1. Nb2O5 in No. 12, compare: structure: RPBE against the same structure relaxed again DFT-RPBE total energy minus that of the lower structure reported for this attempt -15 meV/atom
2. Y2ThNi2 in No. 12: DFT (r2SCAN) total magnetic moment per atom 0.00 μ_B/atom
3. delafossite YCuO2 in No. 166: DFT (r2SCAN) shear modulus G 36 GPa, elastic modulus 100 GPa
4. IrPt6AuSi4 in No. 215: DFT (r2SCAN) ρ 14.89 g cm⁻³, E_coh 5.93 eV atom⁻¹, D(EF) 0.347 per eV per atom